First-principles data

1. Ti3Si3Mo2Ru4 (I4/mmm): rVV10 (remark: doubtful: it includes the strain energy of another functional's geometry) ΔH_mix relative to Ti3MoRu2 (P4/mmm) and Si3MoRu2 (P4/mmm) -135.9 meV per atom